Calculated properties

UNbC2 [R-3m]; r2SCAN meta-GGA; magnetic moment: 0.00 μB per atom
Ta4CoC2 [Cmcm]; r2SCAN meta-GGA; magnetic moment: 0.00 μB per atom
Sc2NiAs [P21/m]; DFT (PBEsol); magnetic moment: 0.00 μB per atom
Sb8Se3 [R-3m]; rVV10; magnetic moment: 0.00 μB per atom
MnCo3Ge2 [P-3m1]; r2SCAN meta-GGA; magnetic moment: 1.04 μB per atom
Ti6CO2 [P-31m]; r2SCAN meta-GGA; magnetic moment: 0.00 μB per atom
ZnVO(SeO3)2 [P2_1/c]; r2SCAN+U (remark: the magnetic order is undecided); magnetic moment: 0.05 μB per atom
MnFe6Sn [Cmmm]; r2SCAN meta-GGA; magnetic moment: 2.48 μB per atom